First-principles data

According to r2SCAN+rVV10, polar orthorhombic Hf0.5Zr0.5O2 (space group Pca2_1) with 3.12% of the cations replaced by Ca and 3.12% by W (σ = 0, single SQS configuration, Hf15Zr15CaWO64) has an average QTAIM atomic charge of Ca of 1.58 e, an average QTAIM atomic charge of Hf of 2.73 e, an average QTAIM atomic charge of Zr of 2.69 e, an average QTAIM atomic charge of W of 3.14 e and an average QTAIM atomic charge of O of -1.34 e.